Computed values

## B2 TiRu (space group Pm-3m), Be substituting for Ru, 1 in 16
DFT-r2SCAN results
remark: doubtful: it includes the strain energy of another functional's geometry
substitution energy: 1.6 eV

## FeRh₃Al₂ (space group No. 123), Ni_Fe defect, substituted fraction x = 1/4
DFT-HSE06 results
substitution energy: 0.1 eV

## SrRu₂O₆ (space group No. 162), Se_O defect, substituted fraction x = 1/18
MS1 results
remark: doubtful: it includes the strain energy of another functional's geometry
substitution energy: 2.5 eV

## pyrochlore-type In₂Si₂O₇, H_O defect (4-fold site), substituted fraction x = 1/28
DFT-HSE06 results
remark: doubtful: it includes the strain energy of another functional's geometry
substitution energy: 6.0 eV

## Hf4Co7Ge6 (space group Im-3m), W substituting for Co (6-fold site), 1 in 14
DFT-r2SCAN results
substitution energy: 0.5 eV

## HfTaSe (space group No. 129), Mo_Ta defect, substituted fraction x = 1/8
HSE06+D3(BJ) results
substitution energy: 0.0 eV

## Cr (space group Pm-3n), Pd substituting for Cr (12-fold site), 1 in 32
LAK results
remark: doubtful: it includes the strain energy of another functional's geometry
substitution energy: 1.0 eV

## TaTi₃C₄ (space group No. 221), B_C defect (next to 2 Ta and 4 Ti), substituted fraction x = 1/16
DFT-HSE06 results
remark: doubtful
substitution energy: 0.6 eV

## Sc₃SiS₂ (space group No. 12), Ti_Sc defect (site 1 of 2), substituted fraction x = 1/15
r²SCAN+SOC results
substitution energy: 1.4 eV

## L12 Pt3In (space group Pm-3m), Ca substituting for In, 1 in 8
DFT-PBEsol results
remark: doubtful
substitution energy: -0.7 eV

## half-Heusler ScRhTe, Ni_Rh defect, substituted fraction x = 1/8
DFT-r2SCAN results
substitution energy: 1.7 eV

## Zr₂Ti₂VC₅ (space group No. 166), Si_C defect (next to 3 Ti and 3 Zr), substituted fraction x = 1/20
DFT-r2SCAN results
substitution energy: 3.2 eV

## Bi2O2Te (space group I4/mmm), Mn substituting for Bi, 1 in 10
DFT-HSE06 results
remark: doubtful: the cell isn't fully relaxed
substitution energy: -0.9 eV

## ScAg5 (space group P4/mmm), Li substituting for Ag (next to 9 Ag and 1 Sc), 1 in 20
MS-PBEl results
remark: doubtful: it includes the strain energy of another functional's geometry
substitution energy: -0.5 eV

## Ti₂Pt₂Se₅Te₃ (space group No. 156), Sb_Te defect (site 2 of 3), substituted fraction x = 1/9
MACE-MPA-0 (machine-learned potential) results
remark: doubtful: it includes the strain energy of another functional's geometry
substitution energy: 0.2 eV

## AgCu2O4 (space group C2/c), F substituting for O, 1 in 16
r²SCAN+D4 results
substitution energy: -1.4 eV

## BaLaAu₂Zn₂ (space group No. 164), Al_Zn defect, substituted fraction x = 1/8
DFT-PBEsol results
substitution energy: -0.1 eV

## Hf₂As (space group No. 157), Pb_As defect (site 1 of 2), substituted fraction x = 1/9
DFT-HSE06 results
substitution energy: 2.9 eV

## Ti3Ru8Al5 (space group I4mm), Ge substituting for Al (site 1 of 5), 1 in 10
PET-OMAD-S (machine-learned potential) results
substitution energy: 0.0 eV

## Co4Al13 (space group Pnnm), Si substituting for Al (site 8 of 15), 1 in 78
DFT-PBEsol results
substitution energy: 0.4 eV

## GeBi₂Te₄ (space group No. 166), Ag_Ge defect, substituted fraction x = 1/4
DFT-HSE06 results
remark: doubtful: it includes the strain energy of another functional's geometry
substitution energy: 0.3 eV

## Ca₃Ag₂Zn (space group No. 123), Zr_Ca defect (next to 4 Ag and 4 Zn), substituted fraction x = 1/12
DFT-PBEsol results
substitution energy: 0.3 eV

## Ga₇AlSb₈ (space group No. 38), Si_Ga defect (site 3 of 4), substituted fraction x = 1/14
r²SCAN+SOC results
remark: doubtful: it includes the strain energy of another functional's geometry
substitution energy: 1.3 eV

## Mn₂Ir₉Rh (space group No. 123), Zn_Rh defect, substituted fraction x = 1/4
DFT-r2SCAN results
substitution energy: -0.1 eV